Calculated properties

| Compound | Space group | Case | Functional | Remark | Result |
|---|---|---|---|---|---|
| D022 VAl3 | I4/mmm, #139 | substitutional In impurity at the Al site (site 1 of 2), sublattice concentration 1/27 | r2SCAN+SOC | - | average DOS within approximately ±0.4 eV of the Fermi level 0.210 states/eV per atom |
| C15 HfV2 | Fd-3m, #227 | substitutional W impurity at the vanadium site, sublattice concentration 1/16 | DFT-r2SCAN | doubtful | average DOS within approximately ±0.4 eV of the Fermi level 1.580 states/eV per atom |
| Nb2MoSi6 | C222, #21 | - | WC | - | average DOS within approximately ±0.4 eV of the Fermi level 0.319 states/eV per atom |
| Mn2FeCo | P4mm, #99 | substitutional Ni impurity at the Co site, x_Ni = 25% | DFT-PBE | - | average DOS within approximately ±0.4 eV of the Fermi level 1.126 states/eV per atom; spin polarisation near the Fermi level 26.45 %; net spin magnetic moment per cell 27.07 μ_B; largest local magnetic moment (spin contribution) 2.653 μ_B |
| HfNbN2 | P-3m1, #164 | neutral N monovacancy (next to 6 Hf), supercell size: 32 atoms | DFT (LDA) | - | average DOS within approximately ±0.4 eV of the Fermi level 0.301 states/eV per atom |
| MnBiFe2O6 | R3, #146 | - | DFT-PBE | not the ground state | average DOS within approximately ±0.4 eV of the Fermi level 0.806 states/eV per atom; spin polarisation near the Fermi level -32.12 %; largest local magnetic moment (spin contribution) 3.528 μ_B |
| LiPtF6 | R-3, #148 | - | DFT-PBEsol | doubtful | average DOS within approximately ±0.4 eV of the Fermi level 0.589 states/eV per atom |
| TiHf2NbO8 | Pmmm | neutral Hf vacancy (site 1 of 2), 36-atom cell | DFT (LDA) | - | average DOS within approximately ±0.4 eV of the Fermi level 0.164 states/eV per atom |
| Pd | Fm-3m | - | DFT-PBE | doubtful | average DOS within approximately ±0.4 eV of the Fermi level 1.660 states/eV per atom |
| LiMg6MnO8 | P4/mmm, #123 | substitutional Cl impurity at the O site (next to 6 Mg), sublattice concentration 1/16 | DFT-PBEsol | - | average DOS within approximately ±0.4 eV of the Fermi level 0.075 states/eV per atom; spin polarisation near the Fermi level 80.13 %; net spin magnetic moment per cell 8.998 μ_B; largest local magnetic moment (spin contribution) 3.629 μ_B |
| MoTiSe2Te2 | P3m1, #156 | - | rev-vdW-DF2 | - | average DOS within approximately ±0.4 eV of the Fermi level 0.444 states/eV per atom |
| ordered In0.25Ga0.5Al0.25Sb0.75As0.25 | Cm, #8 | - | DFT (LDA) | - | average DOS within approximately ±0.4 eV of the Fermi level 0.046 states/eV per atom; mixing energy relative to InGa2AlSb4 and InGa2AlAs4 in the Cm structure 24.70 meV/atom |